Calculated properties

SnSiO4 (P21) / LDA (remark: doubtful) / hole mass (harmonic mean over directions): 4.992 m_e
HfTi3O8 (Cm), (010) plane strained biaxially by +1.2% / PBEsol / hole mass (harmonic mean over directions): 3.284 m_e / energy relative to the unstrained cell: 3.453 meV/atom / mean in-plane stress, positive in tension: 3.840 GPa